Calculated properties

According to LAK on r2SCAN geometries, an In atom (neighbours O at 2.11, 2.13, 2.21, 2.25, 2.28 and 2.28 Å; nearest metal In at 3.26 Å; 2.57 Å from the defect) at interstitial H (charge +1; as a hydroxyl; nearest metals Zn at 2.5 Å, In at 2.6 Å, In at 2.6 Å, Zn at 2.7 Å and In at 2.8 Å) in amorphous In-Zn oxide (In:Zn = 2:1) (remark: such values missed their lab check, which had only other elements; a learned potential made the glass) has a quadrupole coupling C_Q of ¹¹⁵In of 122 MHz and a field-gradient asymmetry η of 0.34.